Computed values

| crystal | system | method | remark | infrared intensity I⊥ (per cell, field perpendicular to the surface plane) [km/mol] |
|---|---|---|---|---|
| α-cristobalite SiO2(101) with 4.9 single silanols per nm² | band of the Si-O stretch of OH bonded to Si (mixed with the motion of the slab's own bonds; bend of OH bonded to Si; 2 modes per cell) at the reacting site before the step O-SiMe3* + GaMe3 → O-GaMe2* + SiMe4 (earlier: SiMe3(NMe2) binds at O-H and loses NMe2 as HNMe2), 1.6 nm² cell | r2SCAN+rVV10 | not checked against measurements | 7.7 |